Calculated properties

r2SCAN+D3(BJ)+SOC run on NbRuIr2 in P4/mmm, #123, neutral antisite Nb on the Ru sublattice (NbRu), 32-site supercell, all Δμ = 0 relative to the elemental phases finished: defect formation energy = 0.19 eV